Calculated properties

monoclinic CdAsTe3 [C2/m] by PBE+D3(BJ) -> mean bond length at the As site for 4-fold coordination 2.563 Å
orthorhombic In5AlAs4P2 [Pmm2] by r2SCAN -> mean bond length at the As site for 4-fold coordination 2.609 Å
monoclinic GaB5As6 [Cm] by r2SCAN -> mean bond length at the As site for 4-fold coordination 2.142 Å
monoclinic AlIn2GaAsP3 [Cm] by r2SCAN -> mean bond length at the As site for 4-fold coordination 2.524 Å, mean bond length at the P site for 4-fold coordination 2.470 Å